DFT results

formula & space group & case & functional & HSE06 refractive index at 589 nm & optical birefringence at a wavelength of 589 nm based on the HSE06 electronic structure \\
\hline
CuPN2 & I-42d & wavelength: 589 & HSE & 2.30 & 0.015 \\
Ca3SbBO3 & P63/mmc & wavelength: 589 & HSE & 2.40 & 0.094 \\
YAlN2 & Pna21 & wavelength: 589 & HSE & 2.27 & 0.051 \\
Li4NH & I41/a & wavelength: 589 & HSE & 2.16 & 0.141 \\
MgHfO3 & R-3 & wavelength: 589 & HSE & 1.89 & 0.078 \\
thortveitite-type In2Si2O7 & - & wavelength: 589 & HSE & 1.74 & 0.063 \\
Mg2Ge3O8 & C2/m & wavelength: 589 & HSE & 1.78 & 0.052 \\